Simulation summary

Q: What does r2SCAN meta-GGA give for a single NbOBr2 sheet adopting the NbOI2 crystal structure (at +4% strain along the metal-oxygen chain axis with the other axis held, relaxed from a polar start) (remark: the same calculation in r2SCAN+rVV10 missed its lab check)?
A: The polar displacement of the metals along the metal-oxygen chain axis is 0.249 Å.